First-principles data

Formula; Space group; Functional; Result
Cs2ThPuS4; P2/m; r²SCAN+rVV10; "nearest neighbours (Th–S) 2.79 Å; nearest neighbours (Pu–S) 2.87 Å; nearest neighbours (Cs–S) 3.45 Å"
Hf4C2SbP; P-6m2; r2SCAN meta-GGA; "wavelength (dip in reflectance) 390 nm; reflectance (dip in reflectance) 36 %"
Sc2CoPd; Fm-3m; r2SCAN meta-GGA; "mean Bader charge (Sc) 1.53 e; mean Bader charge (Co) -1.19 e; mean Bader charge (Pd) -1.87 e"
C10H8N2O2; C2/c; r²SCAN+rVV10; "field gradient Vzz (O) 25.1 ×10²¹ V/m²; field gradient's asymmetry (O) 0.52; quadrupole coupling size (O) 15.6 MHz; highest NQR line (O) 4.45 MHz; field gradient Vzz (N) 3.21 ×10²¹ V/m²; field gradient's asymmetry (N) 0.11"